With HSE06 hybrid DFT, we obtain for Re on Ga's site in wurtzite GaN in P63mc (charge +2, spin 1, about C3v symmetry) a spin population summed over all Ga atoms of 0.17 electrons, a spin population summed over all N atoms of 0.45 electrons and a spin population summed over all Re atoms of 1.37 electrons.